1. isolated neutral N–Zr atom pair, lowest-energy electronic state found: scalar-relativistic r²SCAN energy of the next electron configuration found above the lowest (0.8 Å apart) 0.33 eV, energy of the next electron configuration found above the lowest (0.9 Å apart) 0.49 eV, energy of the next electron configuration found above the lowest (1 Å apart) 0.02 eV, energy of the next electron configuration found above the lowest (1.1 Å apart) 0.37 eV, energy of the next electron configuration found above the lowest (1.2 Å apart) 0.61 eV, energy of the next electron configuration found above the lowest (1.3 Å apart) 0.76 eV
2. isolated neutral P–As atom pair, lowest-energy electronic state found: scalar-relativistic r²SCAN energy of the next electron configuration found above the lowest (0.3 Å apart) 0.56 eV, energy of the next electron configuration found above the lowest (0.35 Å apart) 0.13 eV, energy of the next electron configuration found above the lowest (0.5 Å apart) 0.74 eV, energy of the next electron configuration found above the lowest (0.6 Å apart) 0.07 eV, energy of the next electron configuration found above the lowest (0.7 Å apart) 0.81 eV
3. isolated neutral Cu–Ga atom pair, lowest-energy electronic state found: scalar-relativistic r²SCAN energy of the next electron configuration found above the lowest (0.8 Å apart) 0.43 eV, energy of the next electron configuration found above the lowest (0.9 Å apart) 0.51 eV, energy of the next electron configuration found above the lowest (1 Å apart) 0.72 eV, energy of the next electron configuration found above the lowest (1.1 Å apart) 0.10 eV, energy of the next electron configuration found above the lowest (1.2 Å apart) 0.54 eV, energy of the next electron configuration found above the lowest (1.3 Å apart) 0.29 eV
4. isolated neutral Be–Sc atom pair, lowest-energy electronic state found: scalar-relativistic r²SCAN energy of the next electron configuration found above the lowest (2 Å apart) 0.53 eV, energy of the next electron configuration found above the lowest (2.2 Å apart) 0.32 eV
5. isolated neutral As–Rh atom pair, lowest-energy electronic state found: scalar-relativistic r²SCAN energy of the next electron configuration found above the lowest (0.3 Å apart) 0.69 eV, energy of the next electron configuration found above the lowest (0.5 Å apart) 0.48 eV, energy of the next electron configuration found above the lowest (0.6 Å apart) 0.90 eV, energy of the next electron configuration found above the lowest (0.7 Å apart) 0.90 eV, energy of the next electron configuration found above the lowest (0.8 Å apart) 0.79 eV, energy of the next electron configuration found above the lowest (0.9 Å apart) 0.53 eV
6. isolated neutral Na–Ti atom pair, lowest-energy electronic state found: scalar-relativistic r²SCAN energy of the next electron configuration found above the lowest (1.1 Å apart) 0.61 eV, energy of the next electron configuration found above the lowest (1.2 Å apart) 0.05 eV, energy of the next electron configuration found above the lowest (1.3 Å apart) 0.38 eV, energy of the next electron configuration found above the lowest (1.4 Å apart) 0.66 eV, energy of the next electron configuration found above the lowest (1.5 Å apart) 0.80 eV, energy of the next electron configuration found above the lowest (1.6 Å apart) 0.82 eV
7. isolated neutral Be–Al atom pair, lowest-energy electronic state found: scalar-relativistic r²SCAN energy of the next electron configuration found above the lowest (1.2 Å apart) 0.70 eV, energy of the next electron configuration found above the lowest (1.8 Å apart) 0.34 eV, energy of the next electron configuration found above the lowest (2 Å apart) 0.17 eV, energy of the next electron configuration found above the lowest (2.2 Å apart) 0.58 eV
8. isolated neutral Rh–Rh diatomic system, lowest-energy electronic state found: scalar-relativistic r²SCAN energy of the next electron configuration found above the lowest (1.5 Å apart) 0.27 eV, energy of the next electron configuration found above the lowest (1.6 Å apart) 0.65 eV, energy of the next electron configuration found above the lowest (1.8 Å apart) 0.39 eV, energy of the next electron configuration found above the lowest (2 Å apart) 0.26 eV
9. isolated neutral Rh–Tl atom pair, lowest-energy electronic state found: scalar-relativistic r²SCAN energy of the next electron configuration found above the lowest (0.4 Å apart) 0.27 eV, energy of the next electron configuration found above the lowest (0.45 Å apart) 0.06 eV, energy of the next electron configuration found above the lowest (0.5 Å apart) 0.77 eV, energy of the next electron configuration found above the lowest (1 Å apart) 0.11 eV, energy of the next electron configuration found above the lowest (1.1 Å apart) 0.11 eV, energy of the next electron configuration found above the lowest (1.2 Å apart) 0.41 eV
10. isolated neutral Te–Re atom pair, lowest-energy electronic state found: scalar-relativistic r²SCAN energy of the next electron configuration found above the lowest (1.3 Å apart) 0.25 eV, energy of the next electron configuration found above the lowest (1.4 Å apart) 0.81 eV, energy of the next electron configuration found above the lowest (1.5 Å apart) 0.78 eV, energy of the next electron configuration found above the lowest (1.6 Å apart) 0.70 eV, energy of the next electron configuration found above the lowest (1.8 Å apart) 0.10 eV, energy of the next electron configuration found above the lowest (2 Å apart) 0.06 eV
11. an isolated pair of neutral S and Zr atoms, lowest electronic state found: scalar-relativistic r²SCAN energy of the next electron configuration found above the lowest (0.2 Å apart) 0.35 eV, energy of the next electron configuration found above the lowest (0.25 Å apart) 0.18 eV, energy of the next electron configuration found above the lowest (0.3 Å apart) 0.06 eV, energy of the next electron configuration found above the lowest (0.35 Å apart) 0.06 eV, energy of the next electron configuration found above the lowest (0.4 Å apart) 0.71 eV, energy of the next electron configuration found above the lowest (0.9 Å apart) 0.99 eV
12. isolated neutral Mg–Kr atom pair, lowest-energy electronic state found: scalar-relativistic r²SCAN energy of the next electron configuration found above the lowest (0.25 Å apart) 0.15 eV, energy of the next electron configuration found above the lowest (0.3 Å apart) 0.80 eV, energy of the next electron configuration found above the lowest (0.35 Å apart) 0.74 eV, energy of the next electron configuration found above the lowest (0.4 Å apart) 0.73 eV, energy of the next electron configuration found above the lowest (0.45 Å apart) 0.73 eV, energy of the next electron configuration found above the lowest (0.5 Å apart) 0.73 eV
13. isolated neutral Be–Br atom pair, lowest-energy electronic state found: scalar-relativistic r²SCAN energy of the next electron configuration found above the lowest (0.5 Å apart) 0.81 eV, energy of the next electron configuration found above the lowest (0.6 Å apart) 0.91 eV
14. an isolated pair of neutral Ca and Hf atoms, lowest electronic state found: scalar-relativistic r²SCAN energy of the next electron configuration found above the lowest (1.5 Å apart) 0.57 eV, energy of the next electron configuration found above the lowest (1.6 Å apart) 0.36 eV, energy of the next electron configuration found above the lowest (1.8 Å apart) 0.20 eV, energy of the next electron configuration found above the lowest (2 Å apart) 0.21 eV, energy of the next electron configuration found above the lowest (2.2 Å apart) 0.23 eV, energy of the next electron configuration found above the lowest (2.6 Å apart) 0.07 eV
15. an isolated pair of neutral As and I atoms, lowest electronic state found: scalar-relativistic r²SCAN energy of the next electron configuration found above the lowest (0.7 Å apart) 0.49 eV
16. isolated neutral Ne–In atom pair, lowest-energy electronic state found: scalar-relativistic r²SCAN energy of the next electron configuration found above the lowest (0.7 Å apart) 0.53 eV, energy of the next electron configuration found above the lowest (0.8 Å apart) 0.26 eV, energy of the next electron configuration found above the lowest (0.9 Å apart) 0.87 eV, energy of the next electron configuration found above the lowest (1 Å apart) 0.43 eV, energy of the next electron configuration found above the lowest (2.2 Å apart) 0.93 eV, energy of the next electron configuration found above the lowest (2.4 Å apart) 0.69 eV